Calculated properties

We ran PBEsol on HSE06 geometries on a magnesium substitutional on aluminum paired with a zinc substitutional on aluminum in aluminium nitride (q = +1, S = 3/2, approximately C1 symmetry) (remark: the ground state is unsure) and found that its net spin on all the Al atoms is 0.07 electrons, its net spin on all the Mg atoms is 0.03 electrons, its net spin on all the N atoms is 2.78 electrons and its net spin on all the Zn atoms is 0.12 electrons.